Calculated properties

| crystal | symmetry | functional | result |
|---|---|---|---|
| Th2OsInPb | P2_1/m | r2SCAN | Th 6d orbital occupancy per atom 2.7; Th 6d-band center vs. EF (occupied states) -2.24 eV; Th 5f orbital occupancy per atom 0.5; Th 5f-band center vs. EF (occupied states) -1.79 eV; Os 5d orbital occupancy per atom 7.0; Os 5d-band center vs. EF (occupied states) -2.39 eV |
| PrRu4P12 | Im-3 | r2SCAN | Pr 5d orbital occupancy per atom 2.1; Pr 5d-band center vs. EF (occupied states) -3.99 eV; Ru 4d orbital occupancy per atom 7.4; Ru 4d-band center vs. EF (occupied states) -2.45 eV; P 3p orbital occupancy per atom 3.4; P 3p-band center vs. EF (occupied states) -3.94 eV |